VAlSr₂O₆ (Fm3̄m) / DFT-r2SCAN / density 5.30 g/cm³ / energy above competing phases 78 meV/atom / cohesive energy 6.01 eV/atom
BeTa₄Si₃As₄ (P4̄m2), (001) facet / DFT-r2SCAN / surface energy 0.85 J/m2
GaNi₂GeSi₂ (R3m) / DFT-r2SCAN / bulk modulus 137 GPa
ZnAl2P2S (P3m1) / DFT-r2SCAN / volume 20.2 Å³/atom
NbTaC (Pca2₁), neutral vacancy on the C sublattice / DFT-r2SCAN / change of the net moment by a vacancy 0.00 μB
Heusler Ni2MnSn (Fm-3m), (331) surface / DFT-r2SCAN / surface energy 1.48 J/m2
ZnSi₂N₂ (Cmc2₁), (401) facet / DFT-r2SCAN / surface energy 1.20 J/m2
wurtzite ZnO / DFT-r2SCAN / binding energy of a hydrogen-like donor 35.7 meV / orbital radius of a hydrogen-like donor 21.8 Å / static permittivity that screens a point charge 9.2